Computed values

When a hydroxyl's H at an O vacancy holding two H (charge +2) in In-Ga-Zn oxide (amorphous, 1:1:2 metal atomic ratio) is calculated with DFT-r2SCAN (remark: such values missed their lab check, which had only other elements; a learned potential made the glass; some sites include a lasting rearrangement of the glass), the size of the quadrupole coupling C_Q of ²H (mean over 5 sites) is 0.245 MHz, the size of the quadrupole coupling C_Q of ²H (lowest of 5 sites) is 0.202 MHz, the size of the quadrupole coupling C_Q of ²H (highest of 5 sites) is 0.299 MHz and the scatter (1σ) of the size of the quadrupole coupling C_Q of ²H (over 5 sites) is 0.042 MHz.
We ran DFT-r2SCAN on a hydroxyl's H at interstitial H (charge -1; with two electrons trapped on metals) in amorphous indium gallium oxide with an atomic In:Ga ratio of 2:1 (remark: such values missed their lab check, which had only other elements; a learned potential made the glass; some sites may ionize in a larger cell; some sites aren't minima in HSE06; some sites include a lasting rearrangement of the glass; most sites are probably less stable than at charge +1) and found that its size of the quadrupole coupling C_Q of ²H (mean over 8 sites) is 0.215 MHz, its size of the quadrupole coupling C_Q of ²H (lowest of 8 sites) is 0.156 MHz, its size of the quadrupole coupling C_Q of ²H (highest of 8 sites) is 0.296 MHz and its scatter (1σ) of the size of the quadrupole coupling C_Q of ²H (over 8 sites) is 0.055 MHz.